DFT results

At the DFT-r2SCAN level, a Si vacancy with added 4 H near the interface of HfSiO4 on Si(001) (3.1 Å into the Si from interface 1, the upper (001) face of Si against HfSiO4) (remark: one site in one model; includes a wider rearrangement of the stack; the defect moves or rebonds away from this site; not checked against measurements) shows a binding energy of 4 H relative to free atoms (positive = bound), in charge state 0 before and after of 10.83 eV, a binding energy relative to 4 free H atoms (positive if bound), Fermi level at the VBM of Si of 10.83 eV, an Eb relative to 4 isolated H atoms (Eb > 0 if bound), EF at midgap of Si of 10.83 eV and a binding energy relative to 4 free H atoms (positive if bound), Fermi level at the CBM of Si of 10.83 eV.
According to DFT-r2SCAN, a silicon vacancy with 4 added hydrogen atoms near the interface of Si3N4 on silicon(001) (3.8 Å on the silicon side of interface no. 1) (remark: one site in one model; includes a wider rearrangement of the stack; not checked against measurements) has a binding energy of 4 H relative to free atoms (positive = bound), in charge state +2 before and after of 11.36 eV.
At the DFT-r2SCAN level, a Si vacancy with added 4 H near the interface of HfO2/SiO2 on Si0.75Ge0.25(001) strained to Si (Si0.75Ge0.25 side, 3.1 Å from interface 1, i.e. the upper (001) face of Si0.75Ge0.25 meeting SiO2) (remark: one site in one model; the defect moves or rebonds away from this site; not checked against measurements) shows an energy gained on binding 4 isolated hydrogen atoms, Fermi level at mid-gap of Si0.75Ge0.25 of 12.20 eV and a binding energy of 4 H atoms with respect to free atoms, positive for bound, Fermi level at the Si0.75Ge0.25 conduction-band edge of 11.63 eV.